Calculated properties

Task: estimate the DFT (r2SCAN) result for the (011) face of orthorhombic SrCo2H6 (strontium cobalt hydride) [Pmma].
Answer: surface energy γ 0.66 J/m²